{"formula": "Zr6CuSe2", "sg": "P-62m", "xc": "DFT (r2SCAN)", "average interband contribution to Im(ε) in the 800–2500 nm range": 41}
{"formula": "Sc6CuSb2", "sg": "P-62m", "xc": "DFT (r2SCAN)", "average interband contribution to Im(ε) in the 800–2500 nm range": 24}
{"formula": "Zr3NbZn2", "sg": "Cmmm", "xc": "DFT (r2SCAN)", "average interband contribution to Im(ε) in the 800–2500 nm range": 47}
{"formula": "Ta3Ru4Ga", "sg": "P4/mmm", "xc": "DFT (r2SCAN)", "average interband contribution to Im(ε) in the 800–2500 nm range": 22}
{"formula": "LaMgAgGa", "sg": "F-43m", "xc": "DFT (r2SCAN)", "average interband contribution to Im(ε) in the 800–2500 nm range": 22}
{"formula": "CaMnBi2", "sg": "P4/nmm", "xc": "r²SCAN+rVV10", "average interband contribution to Im(ε) in the 800–2500 nm range": 7.0}
{"formula": "MgPdRh2O6", "sg": "Cmmm", "xc": "DFT (r2SCAN)", "average interband contribution to Im(ε) in the 800–2500 nm range": 7.5}
{"formula": "ScPtGe", "sg": "P-62m", "xc": "DFT (r2SCAN)", "average interband contribution to Im(ε) in the 800–2500 nm range": 16}